Computed values

Task: estimate the r²SCAN result for an O atom (bonded to 1 In and 3 Zn; 3.37 Å from the defect) at interstitial H (charge +1; as a hydroxyl; nearest metals Zn at 2.4 Å, Zn at 2.5 Å, Zn at 2.5 Å, Zn at 2.5 Å and In at 2.6 Å) in amorphous indium zinc oxide with an atomic In:Zn ratio of 1:3 (remark: not checked against measurements; a learned potential made the glass; without the cell's charged background, about 0.2 eV higher per unit of positive charge; with the core hole its sign may differ).
Answer: initial-state O 1s binding-energy shift (relative to its element's mean in the defect-free film) 0.15 eV and initial-state O 1s binding-energy shift (relative to the same atom without the defect) 0.01 eV

Q: What does r²SCAN on HSE06 geometries give for the Va(In) defect in c-In2O3 (charge -2, spin 1/2, on the In site with 6 O at a mean 2.19 Å, about C1 symmetry, nucleus: In with 6 O at 2.13 to 2.23 Å, 4.71 Å from the atom with the most spin) (remark: this charge is never the stable one; the isotropic part lacks core polarization)?
A: The isotropic ¹¹⁵In hyperfine coupling a is -26.3 MHz and the axial ¹¹⁵In hyperfine coupling b (A∥ = a + 2b) is 1.03 MHz.